Computed values

| crystal | system | theory | remark | migration energy barrier to a distance of 10 Å, referenced to the lowest site [eV] |
|---|---|---|---|---|
| Ca dissolved interstitially in a-SiCN:H with 21% H | q = 0 e, averaged over the simulation cells | DD-PBE0 on r2SCAN geometries | not checked against measurements; the glass is a bond-switching model; the guest binds to a flaw of the glass in some cells; may be too low, as a lower state was found | 3.20 |
| Ag atom inserted into amorphous La₂O₃ | q = 0 e, averaged over the simulation cells | r2SCAN meta-GGA | not checked against measurements; a learned potential made the glass; the glass settles at the lowest site, which raises the barrier; charge or spin leaves the guest in some cells | 2.12 |
| an extra Ru atom in amorphous TiSi2O6 | charge 0, mean over cells | PBEsol on r2SCAN geometries | not checked against measurements; a learned potential made the glass; an electronic state is unsure; a saddle is unconfirmed; a lower path may be missing | 1.82 |
| In atom inserted into amorphous LaAlO₃ | q = +3 e, averaged over the simulation cells | DD-PBE0 on r2SCAN geometries | not checked against measurements; a learned potential made the glass; a lower path may be missing | 3.44 |